harmonic transition-state theory on r2SCAN+rVV10//rev-vdW-DF2 run on reaction Ru(CH3)Cp(CO)2* → Ru(CH3)(CO)2* + (Cp)* on Ru(0001) (remark: the same calculation in rev-vdW-DF2 missed its lab check on barriers; it probably has a faster way to split; DFT didn't follow the whole path) finished: log₁₀ of the forward rate constant kf (s⁻¹) at 200 °C = 5.2, log₁₀ of the forward rate constant kf (s⁻¹) at 300 °C = 6.6, log₁₀ of the forward rate constant kf (s⁻¹) at 400 °C = 7.6, log10 kb (s⁻¹ per site, unit coverages) at 300 °C = -4.6, reactive sticking coefficient at 300 °C (log10) = 0.0
harmonic transition-state theory on optB88-vdW//rev-vdW-DF2 run on reaction TiCpCl2* + AlH(CH3)2Cl* → Ti(CH3)CpCl2* + AlH(CH3)Cl* on Al-terminated γ-TiAl(110) (remark: the same calculation in rev-vdW-DF2 missed its lab check on barriers; a bond is so stretched that an adsorbate may be little more than its pieces; the barrier may be far too high, as the path may not begin at the reactant's lowest pose; only an estimate, as no saddle converged; further bonds break past the saddle) finished: log10 of the forward rate coefficient in s⁻¹ per surface site at 200 °C, for unit coverages of the reactants = -1.4, log10 of the forward rate coefficient in s⁻¹ per surface site at 300 °C, for unit coverages of the reactants = 1.0, log10 of the forward rate coefficient in s⁻¹ per surface site at 400 °C, for unit coverages of the reactants = 2.6
harmonic transition-state theory on r2SCAN+rVV10//rev-vdW-DF2 run on dissociation of Mo(NH)Br2* into MoBr2* and NH* on Mo/N-terminated β-Mo2N(001) (remark: the same calculation in rev-vdW-DF2 missed its lab check on barriers; the saddle has no imaginary mode on a rigid slab) finished: log₁₀ of the forward rate constant kf (s⁻¹) at 200 °C = 5.1, log₁₀ of the forward rate constant kf (s⁻¹) at 300 °C = 6.6, log₁₀ of the forward rate constant kf (s⁻¹) at 400 °C = 7.6, log10 kb (s⁻¹ per site, unit coverages) at 300 °C = 5.9
harmonic transition-state theory on optB88-vdW//rev-vdW-DF2 run on RhF2* + H* -> RhF* + HF* on Al/Rh-terminated RhAl (110) (remark: the same calculation in rev-vdW-DF2 missed its lab check on barriers; only an estimate, as no saddle converged; further bonds break past the saddle) finished: log10 of the forward rate coefficient in s⁻¹ per surface site at 200 °C, for unit coverages of the reactants = -1.1, log10 of the forward rate coefficient in s⁻¹ per surface site at 300 °C, for unit coverages of the reactants = 1.6, log10 of the forward rate coefficient in s⁻¹ per surface site at 400 °C, for unit coverages of the reactants = 3.5, log10 kb (s⁻¹ per site, unit coverages) at 300 °C = 11.1